First-principles data

1. monoclinic hafnium oxide (P21/c), B interstitial, charge +1, atom: O with 1 B at 1.41 Å and 3 Hf at 2.15 to 2.30 Å, 1.4 Å from the defect: PBEsol ΔSCF on r2SCAN geometries (remark: such values missed their lab check) O 1s core-level shift relative to the same site in the perfect crystal 2.00 eV, O 1s core-level shift with respect to the site-averaged pristine bulk value 1.76 eV
2. amorphous Ga-Zn oxide (Ga:Zn = 5:1), Ga atom (with a share of the trapped electrons; neighbours O at 1.85, 1.97 and 2.01 Å; nearest metal Ga at 2.58 Å; 1.45 Å from the defect) at an O vacancy (charge 0; the missing O was bonded to 3 Ga; nearest metals Ga at 1.4 Å, Ga at 1.5 Å, Ga at 2.1 Å, Ga at 3.2 Å and Ga at 3.3 Å): HSE06 on r2SCAN geometries (remark: such values missed their lab check; a learned potential made the glass) ⁷¹Ga quadrupolar coupling constant C_Q -30.5 MHz, EFG asymmetry parameter η 0.25